{"compound": "FeClF", "space_group": "P4_2/mmc, no. 131", "method": "r²SCAN+U", "m*_DOS (electrons) [m₀]": 18, "effective density of states for electrons at T = 300 K [cm^-3]": 1.9e+21, "gap to the next-higher conduction band in the same spin channel [eV]": 0.00, "hole effective mass mp* [m₀]": 19, "DOS effective mass m*_DOS (holes) [m₀]": 20, "valence band effective density of states Nv at 300 K [cm^-3]": 2.3e+21}
{"compound": "V3WIr4", "space_group": "Pmmm, no. 47", "method": "r2SCAN meta-GGA", "PDOS(EF) of vanadium 3d orbitals per eV per atom of V": 1.23, "PDOS(EF) of tungsten 5d orbitals per eV per atom of W": 0.67, "PDOS(EF) of iridium 5d orbitals per eV per atom of Ir": 0.45}
{"compound": "C10H4Cl4N2O2", "space_group": "C2/c, no. 15", "method": "r²SCAN+rVV10", "2p-projected electron count per C site in the occupied bands": 2.4, "C 2p-band center vs. VBM (occupied states) [eV]": -5.67, "1s-projected electron count per H site in the occupied bands": 0.6, "H 1s-band center vs. VBM (occupied states) [eV]": -5.67, "2p-projected electron count per O site in the occupied bands": 4.2, "O 2p-band center vs. VBM (occupied states) [eV]": -6.05}
{"compound": "HgMn(SeCN)4", "space_group": "I-4, no. 82", "method": "r2SCAN meta-GGA", "5d-projected electron count per Hg site in the occupied bands": 10, "Hg 5d-band center vs. VBM (occupied states) [eV]": -5.96, "3d-projected electron count per Mn site in the occupied bands": 5.2, "Mn 3d-band center vs. VBM (occupied states) [eV]": -1.78, "2p-projected electron count per C site in the occupied bands": 2.2, "C 2p-band center vs. VBM (occupied states) [eV]": -4.23}